Calculated properties

Within PET-OMat-S (machine-learned potential), cubic ordered CdSe0.25S0.75 (P-43m, no. 215) is found to have a volume of 27 Å³ per atom.
monoclinic IrPtSi2 (P2_1/m, no. 11) (biaxial ε∥ = +1.5%, (001) plane) was studied in PET-OMAD-S (machine-learned potential), where its volume equals 15 Å³ per atom.
Within DFT (PBEsol), monoclinic RhNi2Cu2Al5 (Cm, no. 8) is found to have a volume of 13 Å³ per atom.
Within DFT (PBEsol), Pb4SSe3 (P4/mmm) is found to have a volume of 28 Å³ per atom.